[GGA-PBEsol] p(2×2) asymmetric-dimer phase of bare Ge(100), band of the Mo-O stretch of O bonded to Ge and Mo (one mode per cell) at the reacting site before the step MoO2Cl* → MoO2* + Cl* (earlier: MoO2Cl2 dissociates at its bond to Cl), A_cell = 1.3 nm²: ω_harm = 686 cm^-1
[ωB97X-D3(BJ)] homogeneous gas-phase protolytic reaction between GeCl4 and CH3SH producing GeCl3SCH3 and HCl: length of the new germanium–sulfur bond in the first reaction product = 2.16 angstrom, Mayer bond order of the new Ge-S bond in the first product = 1.13, first product's Hirshfeld charge on germanium = 0.38 e, newly formed H–Cl bond distance in product 2 = 1.28 angstrom, Mayer bond order of the second product's new hydrogen–chlorine bond = 0.99
[r2SCAN with a full core hole] amorphous In-Zn oxide (In:Zn = 2:1), O atom (of a hydroxyl; neighbours Zn at 1.99 Å (which has 4 O), In at 2.15 Å (5 O), Zn at 2.32 Å (5 O); H at 0.987 Å; 0.99 Å from the defect) at interstitial H (charge +1; as a hydroxyl; nearest metals Zn at 2.3 Å, Zn at 2.4 Å, In at 2.7 Å, Zn at 2.9 Å and In at 2.9 Å), 1 eV broadening, energy scale calibrated to ZnO's measured peak (remark: such values missed their lab check; a learned potential made the glass): O K-edge absorption onset at a cross section of 0.25 Mb = 533.39 eV, centre of gravity of the oxygen K-edge X-ray absorption spectrum over 528–548 eV = 539.38 eV, X-ray absorption peak energy Ep (O K edge, 1st of 2 peaks) = 535.7 eV, O K-edge photoabsorption peak location (no. 2 of 2) = 539.4 eV
[PBEsol on r2SCAN+rVV10 geometries] (0001)-oriented wurtzite Al0.67Sc0.33N between shorted (110)-oriented tungsten electrodes, 8 cation planes thick, ordered alloy with zigzag chains of the rarer cation, bcc W strained to fit the film, abrupt single-domain model, with 1/3 N removed for each outermost cation at its top interface, polarized away from the top interface (remark: not checked against measurements; includes any change in the interface's reconstruction): energy change from the stoichiometric interface (relative to N2 at 0 K, uncorrected) = 1.88 eV per N removed
[r2SCAN+rVV10] monoclinic HfO2(001) after fluorination, with 7.6 F atoms/nm² in bridge sites, C atom (bonded to 3 H and C; C-C 1.54 Å) of intact adsorbed ZnEt2, 0.95 nm⁻² coverage (remark: one of several forms of this termination; the surface is metastable, as it has a lower form): d_C-H = 1.09 angstrom, z coordinate relative to the highest non-hydrogen atom of the slab without adsorbate = 2.2 angstrom
[r²SCAN] Hf0.5Zr0.5O2:Sr (6.25 cat%) in the monoclinic P21/c phase with compensating V_O on 3.12% of sites, in-plane cell vectors of the polar phase's (001) plane scaled by -2% biaxial strain, own orientation of lowest energy, one special quasi-random Hf15Zr15Sr2O62 cell (remark: not checked against measurements): energy above the polar Pca2_1 film = -19.2 meV per formula unit
[r²SCAN] amorphous In-Ga-Zn oxide (In:Ga:Zn = 3:1:1), In atom (bonded to 5 O; 2.51 Å from the defect) at interstitial H (charge +1; as a hydroxyl; nearest metals In at 2.5 Å, Ga at 2.6 Å, In at 2.7 Å, In at 2.7 Å and In at 2.7 Å) (remark: not checked against measurements; a learned potential made the glass; without the cell's charged background, about 0.2 eV higher per unit of positive charge; with the core hole its sign may differ): initial-state In 1s core-level binding energy shift relative to the In average in the defect-free film = 0.39 eV, In 1s binding energy shift in the initial-state approximation, relative to the same atom without the defect = 0.39 eV
[BEEF-vdW on rev-vdW-DF2 geometries] (110) face of bare molybdenum, ordered monolayer of the thiol C6HF5S (R-SH → RS* + ½ H2, R = pentafluorophenyl), surface density 3.58 molecules per nm², 2 in each cell (remark: this kind of calculation missed its lab check; such changes were mostly too negative): coating-induced work function change = 0.41 eV
[LAK ΔSCF on r2SCAN geometries] monoclinic HfO2(010) with tungsten(110) top and bottom electrodes, O atom (bonded to 1 Si at 1.86 Å and 3 W at 2.09 to 2.31 Å; bonded to the added Si; 1.4 Å outside the electrode's outer plane) at Si on Hf's site (2.8 Å into the monoclinic HfO2(010) from the electrode's outer plane) in a stack (remark: atoms' shifts narrowly missed their lab check; one small model of the interface; includes a wider rearrangement of the stack; atoms move off their sites; the shift's zero is unsure by a few tenths of an eV): O 1s XPS chemical shift relative to the average binding energy 3–5.5 Å from the metal electrode in defect-free monoclinic HfO2(010) = 0.19 eV
[PBEsol on HSE06 geometries] 3C-SiC in F-43m, P on Si's site next to a vacancy of Si, 3C polytype, charge 0, spin 3/2, about Cs symmetry, nucleus: Si with 4 C at 1.84 to 1.90 Å, 1.84 Å from the atom with the most spin, mean of 2 alike (remark: the isotropic part lacks core polarization): ²⁹Si Fermi contact term = 7.36 MHz, anisotropic part b of the silicon-29 hyperfine interaction (where A∥ = a + 2b) = 0.06 MHz
[r2SCAN+rVV10] Y2Si2O7 glass, reaction Si-O + HF → Si-F + H-O of one molecule with one Si-O bond, representative scissile bond of 1.67 Å, attacked Si center 4-fold coordinated by O, departing O 2-fold by Si with a bond angle of 123° (remark: this method missed its lab check on reaction energies; a learned potential made the glass; other bonds change too; the search is unsure in glasses with a metal): energy change on reaction, starting from the free gas and the gas-free glass (negative when favoured) = 0.16 eV
[r²SCAN] amorphous phase of In-Ga-Zn-O with 1:3:6 cation stoichiometry, Ga atom (bonded to 5 O; to 4 O without the defect; 3.37 Å from the defect) at interstitial H (charge -1; as H on metal; nearest metals Zn at 1.7 Å, Ga at 1.9 Å, Ga at 2.8 Å, In at 2.8 Å and Zn at 2.9 Å) (remark: such values missed their lab check; a learned potential made the glass; usually not the lowest form at this charge): ⁷¹Ga quadrupole coupling C_Q (eQV_zz/h) = 19.0 MHz, asymmetry ηQ of the quadrupole coupling tensor = 0.88
[r2SCAN+rVV10] OH-covered a-SiO2 with 4.1 OH nm⁻², reaction O-H* + O-AlBr2* → (O)2AlBr* + HBr (later ligand exchange; following O-H* + AlBr3 → O-AlBr2* + HBr; the grafted Al is bonded to one O and one OH of the surface), lateral cell area of 1.45 nm² (remark: one patch of a glass that a learned potential made): TS distance between the H and Br atoms that become bonded = 1.44 angstrom, R(O-H) in the transition-state geometry, bond broken = 2.36 angstrom, R(Al-Br) in the transition-state geometry, bond broken = 2.51 angstrom, lower bound on ν_imag at the transition state = 346 cm^-1
[HSE06 on r2SCAN+rVV10 geometries] w-Al0.75Sc0.25N with 6.25% Zr and 2.08% compensating vacancies on the cation sublattice, (0001) film, -2% biaxial strain, one Al32Sc12Zr3N48 SQS, lowest-barrier unconstrained switching path found, 48 f.u. (remark: not checked against measurements): energy barrier for polarization reversal = 66.1 meV per formula unit
[r2SCAN molecular dynamics] bare (110) surface of rutile GeO2, recoil ejection of Ge from the surface, outward normal impulse on the germanium atom, bound to the surface via 5 oxygen neighbors and recessed 1.48 Å from the highest atom, recoil energy 15.68 eV, one trajectory in a 1.07 nm² cell at 0 K: peak restoring force on Ge = 5.09 eV/Å, Ge rise at F_max = 0.71 angstrom, polar emission angle as the Ge comes clear of the surface = 0 degrees, in-plane kinetic energy of Ge on leaving the surface = 0.00 eV, slab kinetic energy as the Ge atom clears the surface = 1.16 eV, maximum atomic displacement in the slab as the Ge atom clears the surface = 0.67 angstrom
[r2SCAN+rVV10] a 4-atom Re cluster on monolayer MoTe2, lowest flat-lying form (remark: the flat form isn't level): minimum Re-Re interatomic distance in the cluster = 2.25 angstrom, nearest-neighbor distance to a surface Te atom = 2.54 angstrom, net Bader charge of the cluster = 0.35 e, total Hirshfeld spin moment of the cluster = 0.0 Bohr magnetons, cluster–support adhesion energy, E_adh (gas-phase cluster fixed in the adsorbed geometry as reference, positive for binding) = 3.93 eV
[PBEsol on HSE06 geometries] sapphire (Al2O3), Zr-H pair (Zr(Al)–H(i)), charge -2, spin 1, about C3 symmetry, nucleus: Zr with 1 H at 1.78 Å and 6 O at 2.15 to 2.26 Å, part of the defect and with the most spin (remark: not a gapped ground state in this method): Voronoi spin population of the atom = 1.063 electrons
[LAK on r2SCAN geometries] amorphous InGaO_x (In/Ga = 1/1), O atom (bonded to 5 In; 3.00 Å from the defect) at an O vacancy (charge +2; the missing O was bonded to 4 In; nearest metals In at 2.1 Å, In at 2.2 Å, In at 2.2 Å, In at 2.2 Å and Ga at 3.4 Å) (remark: such values missed their lab check; a learned potential made the glass): ¹⁷O NMR quadrupolar coupling parameter C_Q = 1.24 MHz
[PBEsol on HSE06 geometries] B1 MgO, Zn on the Mg site (Zn(Mg)), charge +1, spin 1/2, about D2h symmetry (remark: not a gapped ground state in this method): total magnesium spin population = 0.00 electrons, total oxygen spin population = 0.89 electrons, total zinc spin population = 0.11 electrons
[binary-encounter-Bethe (BEB) theory on G0W0 levels//ωB97X-D3(BJ)] gaseous P(tBu)Cl2, name: (tert-butyl)dichlorophosphine (remark: this method missed its lab check): maximum total electron-impact ionization cross section = 22.0 Å²
[HSE] Ga_As defect near the Al2O3/In0.5Ga0.5As(001) interface with cation termination, 2.6 Å from interface 1 toward the In0.5Ga0.5As bulk, top cation-terminated (001) In0.5Ga0.5As/Al2O3 boundary, bonds to 2 Ga + 2 In (remark: one site in one model; includes a wider rearrangement of the stack; not converged with the cell's size; this method missed its lab check): Hubbard U of the defect level, U_eff, with q = -1 as the middle charge state = -0.28 eV
[optB88-vdW//rev-vdW-DF2] SiH3CH3 adsorbed on Si-terminated MnP-type RhSi(011) (axes b < a < c) precovered with 4.4 CH2CHCH2 per nm², 1.58 nm² cell (remark: the same calculation in rev-vdW-DF2 missed its lab check on clean surfaces): adsorption energy ΔE_ads (exothermic negative) = -0.41 eV
[r2SCAN ΔSCF on r2SCAN+rVV10 geometries] OH/H-terminated Si(100)-(2×1) (one of each per dimer, all OH on the same side of the dimer row), N atom (in a molecule with no bond to the surface; bonded to 2 H and C; accepting an H bond from O, donating an H bond to O) of intact adsorbed BuNH2, 0.85 nm⁻² coverage (remark: the surface is metastable, as it has a lower form): BE(N 1s) relative to E_vac of the surface prior to adsorption (single-line experimental calibration) = 403.64 eV
[transition-state theory on rev-vdW-DF2//r2SCAN+rVV10] adsorbate-free Ni(100), etch step CH3Cl(g) → CH3 (on 2 Ni) + Cl (on 4 Ni) (CH3Cl breaking its C-Cl bond), A = 0.96 nm² per surface cell (remark: not checked against measurements): log10 of the rate per vacant site in s⁻¹ for barrier crossing from the gas phase, 1 Torr and 600 °C = 4.5, log10 of the rate coefficient in s⁻¹ for crossing the activation barrier from the adsorbed state, 25 °C = 8.1, log10 of the rate coefficient in s⁻¹ for crossing the activation barrier from the adsorbed state, 250 °C = 10.5, log10 of the rate coefficient in s⁻¹ for crossing the activation barrier from the adsorbed state, 600 °C = 11.8